{"compound": "CaMo2Ge2C", "space_group": "P4/mmm", "method": "DFT (r2SCAN)", "density of states within about 0.4 eV of the Fermi energy [states/eV per atom]": 0.445}
{"compound": "MgNi₂P₂", "space_group": "I4/mmm, tetragonal", "system": "Pt-on-Ni substitution, 1 in 10", "method": "SCAN+rVV10", "density of states within about 0.4 eV of the Fermi energy [states/eV per atom]": 0.396}
{"compound": "La₂Ir₃AgSb₄", "space_group": "C222, orthorhombic", "method": "r²SCAN+SOC", "density of states within about 0.4 eV of the Fermi energy [states/eV per atom]": 0.455}
{"compound": "Pt₂Cu₅Ge", "space_group": "Pbam, orthorhombic", "system": "neutral Ge vacancy, 32-atom cell", "method": "HISS", "density of states within about 0.4 eV of the Fermi energy [states/eV per atom]": 0.216}